{"formula": "(101)-oriented α-cristobalite SiO2 with a single-silanol surface concentration of 4.9 × 10¹⁴ cm⁻²", "case": "surface O atom (bonded to Si, and to Hf of the adsorbate; 0.3 Å below the adsorbate-free surface's top heavy atom) beside the adsorbed product of the step O-Hf(NEt2)3* + NH3 → O-Hf(NH2)(NEt2)2* + HNEt2 (earlier: Hf(NEt2)4 binds at O-H and loses NEt2 as HNEt2), coverage 0.61 per nm²", "xc": "HSE06 ΔSCF on r²SCAN+rVV10 geometries", "remark": "its lab check passed, but had no case like this; the product may have lower forms", "O 1s binding energy (referenced to the vacuum level of the adsorbate-free surface, calibrated to one measured line) [eV]": 536.35, "O 1s binding energy shift relative to the substrate peak [eV]": -1.60}